Computed values

* orthorhombic Zr3AlP (#63): SOGGA11 cell volume per atom 21.1 Å³ per atom
* monoclinic FeZn13 (#12), +1.2% biaxial strain parallel to (001): PBEsol (remark: doubtful) elastic strain energy 2.286 meV per atom
* cubic potassium hexafluoroaluminate (#225), starting from the Fm-3m structure: PBEsol cell volume per atom 15.7 Å³ per atom
* tetragonal Co6PtPd (#123): PBEsol lattice constant a 3.599 Å, unit cell dimension c 7.187 Å, density ρ 11.68 g cm⁻³, mean nearest-neighbour distance 2.540 Å, distance from platinum to the closest atom in its first coordination shell 2.545 Å, largest Pt–ligand distance in the first coordination shell 2.548 Å
* orthorhombic UCo2Ni2In (#44): r²SCAN density of states within about 0.2 eV of the Fermi energy 0.732 states/eV per atom
* monoclinic lithium orthovanadate (#13): HSE06 effective mass of electrons 3.04 m_0
* hexagonal titanium monocarbide (#187), constrained to the MoC lattice: HLE17 density of states within about 0.2 eV of the Fermi energy 0.220 states/eV per atom
* ScF3 (P63/mmc): BEEF-vdW (remark: doubtful) effective mass of electrons 4.24 m_0